First-principles data

6R-tantalum diselenide [R3m, no. 160], palladium replacing tantalum (Pd_Ta) (site 2 of 2), 1 in every 8 substituted / optPBE-vdW / electronic density of states near the Fermi level (within about 0.4 eV) 0.394 states/eV per atom
MnFe3 [P63/mmc], Cr substituting for Fe, 1 in 18 / r2SCAN meta-GGA (remark: doubtful: the cells may differ in a second way, such as a distortion that only some of them made, so their differences needn't come from the stated change) / electronic density of states near the Fermi level (within about 0.4 eV) 0.711 states/eV per atom / spin polarisation near the Fermi level -58.82 %
Zr6Ru2Li3Zn intermetallic [I4mm, no. 107] / LDA (VWN) / electronic density of states near the Fermi level (within about 0.4 eV) 0.929 states/eV per atom
Ca3Sn intermetallic [P63/m, no. 176], neutral native calcium interstitial (Ca_i), periodic cell with 24 atoms / GGA-PBEsol / electronic density of states near the Fermi level (within about 0.4 eV) 0.637 states/eV per atom
Sr3Ta2O7 [I4/mmm], neutral O vacancy (site 3 of 3), 24-atom cell / optPBE-vdW / electronic density of states near the Fermi level (within about 0.4 eV) 0.308 states/eV per atom
Au4Ga3Sn3 intermetallic [P3m1, no. 156], neutral gallium-on-gold antisite defect (Ga_Au) (site 2 of 4), periodic cell with 40 atoms / DFT-LDA / electronic density of states near the Fermi level (within about 0.4 eV) 0.344 states/eV per atom
skutterudite YRu4P12, sulfur replacing phosphorus (S_P), 1 in every 24 substituted / r2SCAN meta-GGA / electronic density of states near the Fermi level (within about 0.4 eV) 0.145 states/eV per atom
Ca2PtAl3 intermetallic [P63/mmc, no. 194], neutral vacancy on the aluminum sublattice (V_Al), periodic cell with 36 atoms / MS-PBEl / electronic density of states near the Fermi level (within about 0.4 eV) 0.374 states/eV per atom
Y3Pt8Cu intermetallic [Cm, no. 8] / HSE06 hybrid DFT / electronic density of states near the Fermi level (within about 0.4 eV) 0.431 states/eV per atom
C4 Hf1 Si2 W1 [Cm, no. 8] / GGA-PBEsol / electronic density of states near the Fermi level (within about 0.4 eV) 0.356 states/eV per atom
ScPtIn2 intermetallic [C2/m, no. 12], neutral platinum-on-indium antisite defect (Pt_In) (4-fold site), periodic cell with 32 atoms / HSE06 hybrid DFT / electronic density of states near the Fermi level (within about 0.4 eV) 0.435 states/eV per atom
Sr3LaPd4 [P4/mmm], neutral La vacancy, 32-atom cell / r2SCAN meta-GGA / electronic density of states near the Fermi level (within about 0.4 eV) 0.325 states/eV per atom
HfPd8Al2 [Immm] / vdW-DF-cx / electronic density of states near the Fermi level (within about 0.4 eV) 0.348 states/eV per atom
Ca3Ni2Ga3 intermetallic [P-1, no. 2] / GGA-PBEsol / electronic density of states near the Fermi level (within about 0.4 eV) 0.513 states/eV per atom
In3CuAl3Ge2 (indium copper aluminum germanide) [P-62m, no. 189] / r2SCAN meta-GGA / electronic density of states near the Fermi level (within about 0.4 eV) 0.367 states/eV per atom
ScHfSb [P4/nmm] / vdW-DF-C09 / electronic density of states near the Fermi level (within about 0.4 eV) 0.809 states/eV per atom
C1 N2 Nb1 Ti2 [I4/mmm, no. 139], neutral vacancy on the carbon sublattice (V_C), periodic cell with 30 atoms / GGA-PBEsol / electronic density of states near the Fermi level (within about 0.4 eV) 0.407 states/eV per atom
ZnVAlO4 (zinc vanadium aluminum oxide) [Imma, no. 74], titanium replacing vanadium (Ti_V), 1 in every 4 substituted / r2SCAN meta-GGA / electronic density of states near the Fermi level (within about 0.4 eV) 0.177 states/eV per atom / spin polarisation near the Fermi level 98.59 % / total magnetic moment per cell 7 Bohr magnetons / largest atomic spin magnetic moment 1.853 Bohr magnetons
NbIr7 [Fm-3m], Ag substituting for Ir (next to 12 Ir), 1 in 28 / HISS / electronic density of states near the Fermi level (within about 0.4 eV) 0.448 states/eV per atom
Sr2MgRh4As3 (strontium magnesium rhodium arsenide) [C222, no. 21], ruthenium replacing rhodium (Ru_Rh) (site 2 of 3), 1 in every 12 substituted / r²SCAN+SOC / electronic density of states near the Fermi level (within about 0.4 eV) 0.509 states/eV per atom
Ru2Pt3 intermetallic [R-3m, no. 166] / HISS / electronic density of states near the Fermi level (within about 0.4 eV) 0.771 states/eV per atom
SrNi2Zn3 intermetallic [Cmcm, no. 63] / vdW-DF2 / electronic density of states near the Fermi level (within about 0.4 eV) 0.516 states/eV per atom
NbW3Se8 [Pmm2], I substituting for Se (site 2 of 4), 1 in 16 / HSE06+D3(BJ) / electronic density of states near the Fermi level (within about 0.4 eV) 0.177 states/eV per atom
Ti3Sn [Pm-3m] / r²SCAN+rVV10 / electronic density of states near the Fermi level (within about 0.4 eV) 1.332 states/eV per atom
ScRh6As4 (scandium rhodium arsenide) [P-6m2, no. 187], neutral vacancy on the arsenic sublattice (V_As) (6-fold site), periodic cell with 33 atoms / HSE03 (remark: doubtful: the average over energy may be far from the value at the Fermi level itself, and can even change the other way) / electronic density of states near the Fermi level (within about 0.4 eV) 0.387 states/eV per atom
Zr4AlC2Sb [P-6m2], neutral Al-on-Zr antisite (site 2 of 2), 32-atom cell / BEEF-vdW / electronic density of states near the Fermi level (within about 0.4 eV) 0.439 states/eV per atom
HfSnSe2Te2 [P-3m1] / rev-vdW-DF2 / electronic density of states near the Fermi level (within about 0.4 eV) 0.198 states/eV per atom
Ba4CaTa3O12 (barium calcium tantalum oxide) [Im-3m, no. 229] / r2SCAN meta-GGA / electronic density of states near the Fermi level (within about 0.4 eV) 0.252 states/eV per atom
L12 Ni3Fe, hafnium replacing nickel (Hf_Ni), 1 in every 24 substituted / HSE06 hybrid DFT / electronic density of states near the Fermi level (within about 0.4 eV) 0.256 states/eV per atom / spin polarisation near the Fermi level -8.40 % / largest atomic spin magnetic moment 3.479 Bohr magnetons
indium antimonide-IV [Cmcm, no. 63], molybdenum replacing indium (Mo_In) (site 1 of 2), 1 in every 12 substituted / r2SCAN meta-GGA / electronic density of states near the Fermi level (within about 0.4 eV) 0.349 states/eV per atom / spin polarisation near the Fermi level 3.57 % / total magnetic moment per cell 2.674 Bohr magnetons / largest atomic spin magnetic moment 2.371 Bohr magnetons
Bi1 Ge2 Y2 [P4/mbm, no. 127] / DFT-LDA / electronic density of states near the Fermi level (within about 0.4 eV) 0.575 states/eV per atom
C3 Ge5 Si5 Sn3 [Pm, no. 6], antimony replacing germanium (Sb_Ge) (site 1 of 5), 1 in every 10 substituted / HSE06 hybrid DFT / electronic density of states near the Fermi level (within about 0.4 eV) 0.107 states/eV per atom